Calculated properties

Formula & Method & Remark & Dielectric layer mass density [g/cm³] & Insulator ε∞ \\
\hline
a-Zr0.6Hf0.4O2/GaN heterojunction & r2SCAN & a learned potential made the glass & 6.857 & 4.459 \\
a-Hf0.9Sc0.1O1.95/4H-SiC heterojunction & r2SCAN & a learned potential made the glass & 8.464 & 4.087 \\
amorphous Al0.6Si0.4O0.38N0.88 on 4H-SiC & r2SCAN & a learned potential made the glass & 2.814 & 3.529 \\
a-Hf0.6Zr0.4O2/4H-SiC heterojunction & r2SCAN & a learned potential made the glass & 7.466 & 4.256 \\